DFT results

With LDA, we obtain for the (10-11) facet of MgAl4 (space group R-3m) (7.6 Å thick film) (remark: doubtful: it includes the strain energy of another functional's geometry) a surface energy of 1.03 J/m².

With GGA-PBEsol, we obtain for the (11-20) facet of hexagonal VB2 (7.5 Å thick film) (remark: doubtful: it includes the strain energy of another functional's geometry) a surface energy of 3.48 J/m².